{"formula": "Li4ZnGa2", "sg": "Cmcm", "xc": "r2SCAN", "formation energy [eV per atom]": -0.31}
{"formula": "BiTaO₄", "sg": "Pnna, orthorhombic", "xc": "r2SCANh", "formation energy [eV per atom]": -2.42}
{"formula": "BeSiP₂", "sg": "Pmc2₁, orthorhombic", "xc": "r2SCAN", "formation energy [eV per atom]": -0.44}
{"formula": "Si₂O(BO₃)₂", "sg": "P321, trigonal", "xc": "r2SCAN", "formation energy [eV per atom]": -2.77}
{"formula": "LiWSbO₆", "sg": "Pbcn, orthorhombic", "xc": "r2SCAN", "formation energy [eV per atom]": -2.00}
{"formula": "Mo₂Ge", "sg": "I4/mcm, tetragonal", "xc": "r2SCAN", "formation energy [eV per atom]": 0.05}
{"formula": "CaHgO₂", "sg": "R3̄m, rhombohedral", "xc": "r2SCAN", "formation energy [eV per atom]": -1.92}
{"formula": "Rb₃KGa₄O₈", "sg": "P2₁2₁2₁, orthorhombic", "xc": "r2SCAN+rVV10", "formation energy [eV per atom]": -2.05}
{"formula": "NaSrS", "sg": "P4/nmm, tetragonal", "xc": "r2SCAN", "formation energy [eV per atom]": -1.53}
{"formula": "SrNi₁₂B₆", "sg": "R3̄m, rhombohedral", "xc": "r2SCAN", "formation energy [eV per atom]": -0.35}
{"formula": "LiCdInP₂", "sg": "P4̄m2, tetragonal", "xc": "r2SCAN", "formation energy [eV per atom]": -0.43}
{"formula": "InGaSe2", "sg": "P-6m2", "xc": "r2SCAN+rVV10", "formation energy [eV per atom]": -0.65}
{"formula": "ZnCN₂", "sg": "R3̄m, rhombohedral", "xc": "r2SCAN+rVV10", "formation energy [eV per atom]": -0.14}
{"formula": "MgPtO3", "sg": "R-3", "xc": "r2SCAN", "formation energy [eV per atom]": -1.58}
{"formula": "Bi2TiO5", "sg": "Cmc21", "xc": "r2SCAN", "formation energy [eV per atom]": -2.07}
{"formula": "MgTi₂N₃", "sg": "P3̄m1, trigonal", "xc": "r2SCAN", "formation energy [eV per atom]": -1.70}